Simulation summary

r2SCAN with spin–orbit coupling gives mobile electrons in C<sub>18</sub>H<sub>26</sub>K<sub>2</sub>N<sub>2</sub>O<sub>4</sub>S<sub>4</sub> (No. 2) a (S²σ/τ)_max at room temperature of 6.8 ×10¹⁰ W/(m K² s), a (S²σ/τ)_max at T = 600 K of 6.6 ×10¹⁰ W/(m K² s) and a (S²σ/τ)_max at T = 900 K of 6.4 ×10¹⁰ W/(m K² s).
r2SCAN with spin–orbit coupling gives hole-type charge carriers in C5A3 (Ca<sub>5</sub>Al<sub>6</sub>O<sub>14</sub>) (remark: The holes are so heavy that they may hop rather than move in bands, which the calculation assumes) a (S²σ/τ)_max at room temperature of 3.9 ×10¹⁰ W/(m K² s), a (S²σ/τ)_max at T = 600 K of 4.8 ×10¹⁰ W/(m K² s) and a (S²σ/τ)_max at T = 900 K of 4.8 ×10¹⁰ W/(m K² s).
DFT-HSE06 gives electrons in Ba2HoTaO6 (I4/m) a (S²σ/τ)_max at room temperature of 24 ×10¹⁰ W/(m K² s), a (S²σ/τ)_max at T = 600 K of 64 ×10¹⁰ W/(m K² s) and a (S²σ/τ)_max at T = 900 K of 100 ×10¹⁰ W/(m K² s).
HSE06 with spin–orbit coupling predicts that mobile electrons in ilmenite-type MgGeO<sub>3</sub> (No. 148) has a (S²σ/τ)_max at room temperature of 2.4 ×10¹⁰ W/(m K² s), a (S²σ/τ)_max at T = 600 K of 6.8 ×10¹⁰ W/(m K² s) and a (S²σ/τ)_max at T = 900 K of 12 ×10¹⁰ W/(m K² s).
HSE06 with spin–orbit coupling gives hole-type charge carriers in PdPt<sub>3</sub>Se<sub>8</sub> (No. 166) a (S²σ/τ)_max at room temperature of 7.0 ×10¹⁰ W/(m K² s), a (S²σ/τ)_max at T = 600 K of 17 ×10¹⁰ W/(m K² s) and a (S²σ/τ)_max at T = 900 K of 29 ×10¹⁰ W/(m K² s).
HSE06 with spin–orbit coupling predicts that hole-type charge carriers in BaIn<sub>2</sub>(P<sub>2</sub>O<sub>7</sub>)<sub>2</sub> (No. 15) (remark: The holes are so heavy that they may hop rather than move in bands, which the calculation assumes) has a (S²σ/τ)_max at room temperature of 6.7 ×10¹⁰ W/(m K² s), a (S²σ/τ)_max at T = 600 K of 6.7 ×10¹⁰ W/(m K² s) and a (S²σ/τ)_max at T = 900 K of 6.2 ×10¹⁰ W/(m K² s).
r2SCAN with spin–orbit coupling gives mobile electrons in ruarsite (RuAsS) (No. 14) (remark: The undoped crystal's own electrons and holes change the coefficient by 10 μV/K or more up to 10¹⁹ per cm³ at 900 K, and the second set's often at heavier doping and lower temperature too. Those values hang on the gap, and on giving electrons and holes the same relaxation time. r2SCAN usually makes a gap too narrow. HSE06 gives these bands a gap of 1.51 eV) a peak thermoelectric power factor per relaxation time at room temperature for a thermopower magnitude of 100 μV/K or more of 8.2 ×10¹⁰ W/(m K² s).
HSE06 with spin–orbit coupling gives electrons in SrH2 (P63/mmc) a (S²σ/τ)_max at room temperature of 11 ×10¹⁰ W/(m K² s), a (S²σ/τ)_max at T = 600 K of 30 ×10¹⁰ W/(m K² s) and a (S²σ/τ)_max at T = 900 K of 54 ×10¹⁰ W/(m K² s).
r2SCAN with spin–orbit coupling gives electrons in DySBr (Pmmn) a (S²σ/τ)_max at room temperature of 21 ×10¹⁰ W/(m K² s), a (S²σ/τ)_max at T = 600 K of 56 ×10¹⁰ W/(m K² s) and a (S²σ/τ)_max at T = 900 K of 85 ×10¹⁰ W/(m K² s).
r2SCAN with spin–orbit coupling gives mobile electrons in Sr<sub>2</sub>Hf<sub>7</sub>O<sub>16</sub> (No. 148) a (S²σ/τ)_max at room temperature of 10 ×10¹⁰ W/(m K² s), a (S²σ/τ)_max at T = 600 K of 14 ×10¹⁰ W/(m K² s) and a (S²σ/τ)_max at T = 900 K of 16 ×10¹⁰ W/(m K² s).
HSE06 with spin–orbit coupling predicts that holes in BaAu2SiS4 (I222) has a (S²σ/τ)_max at room temperature of 3.2 ×10¹⁰ W/(m K² s), a (S²σ/τ)_max at T = 600 K of 8.6 ×10¹⁰ W/(m K² s) and a (S²σ/τ)_max at T = 900 K of 14 ×10¹⁰ W/(m K² s).
HSE06 with spin–orbit coupling gives conduction electrons in SbSiTe3 (R-3, rhombohedral) a (S²σ/τ)_max at room temperature of 12 ×10¹⁰ W/(m K² s), a (S²σ/τ)_max at T = 600 K of 29 ×10¹⁰ W/(m K² s) and a (S²σ/τ)_max at T = 900 K of 40 ×10¹⁰ W/(m K² s).